crystal	symmetry	case	method	remark	result
c-Si	-	pair made of a gold substitutional and interstitial oxygen, charge 0, spin 1/2, about Cs symmetry, nucleus: Si with 4 Si at 2.36 Å, 3.83 Å from the atom with the most spin, mean of 2 alike	DFT-HSE06	-	net unpaired spin inside the atomic Voronoi polyhedron 0.034 electrons; atomic s spin population ρs (PAW sphere) 0.003 electrons; p contribution to the site's PAW-sphere spin magnetisation 0.013 electrons; d-projected spin magnetization within the atom's PAW sphere 0.001 electrons
the gas-phase reaction SbH2(OEt) → SbH + EtOH	-	-	CCSD(T)//PBE0-D3(BJ)	not checked against measurements; the products need a change of spin	one-step enthalpy of the transition state relative to the reactants at 298 K 190.6 kJ/mol
CH₃O(a) → CH₃(a) + O(a) on the Si-terminated (111) face of TiSi₂, Strukturbericht C54	-	-	r2SCAN+rVV10//rev-vdW-DF2	not checked against measurements	reaction energy relative to isolated adsorbed species, without coadsorbate interactions -1.03 eV
ZnInGaO4	R3m	interstitial Fe, ordered model, charge +3, 5 unpaired electrons, no free-carrier scattering, 1e20 defects/cm³, averaged over directions	HSE06 (partly with r2SCAN force constants) + T-matrix and Boltzmann transport	the same calculation in r2SCAN missed its lab check on dopants that give free carriers; the defect's scattering is probably a little low; leaves out scattering by the defect's spin or reorientation; the real, disordered material conducts heat much less well	phonon thermal conductivity at 200 K 25.0 W m⁻¹ K⁻¹; phonon thermal conductivity at 400 K 12.5 W m⁻¹ K⁻¹; phonon thermal conductivity at 600 K 8.56 W m⁻¹ K⁻¹
LaPd₃S₄	Pm3̄n	r2SCAN-relaxed structure	DFT-r2SCAN	-	ρ₀λ product (constant mean free path approximation) 28.6 ×10⁻¹⁶ Ω m²
Si-Cl hydrolysis of SiH₂(SiH₃)-Cl by H2O (halogen-etched Si cluster model, aqueous)	-	model with 3 extra explicit waters, reacting associatively in pure water	ωB97M-V/C-PCM//B3LYP-D4	this method missed its lab check; rough, as its top isn't a saddle	effective activation Gibbs energy at 25 °C (maximum rise above the lowest preceding minimum, reactants included) 25.0 kJ/mol; lg(k/s⁻¹) per bond from Eyring theory in pure H2O at 25 °C 8.4
CHC(O)O adsorbed on the Rh(211) surface	-	-	optB88-vdW//rev-vdW-DF2	the same calculation in rev-vdW-DF2 missed its lab check	formation energy relative to CH₄(g), H₂O(g) and H₂(g) 2.41 eV
N₂H₄/H/Si₀.₅Ge₀.₅(100)-(2×1) with 1 ML H, i.e. one H per surface dimer atom	-	non-dissociative adsorption, θ = 0.82 nm⁻²	r2SCAN+rVV10	one random arrangement of the alloy	smallest interatomic distance between non-bonded adsorbate N and surface Si atoms 3.33 Å; largest change in N-H bond length on adsorption 0.006 Å; maximum adsorption-induced N–N bond length change -0.002 Å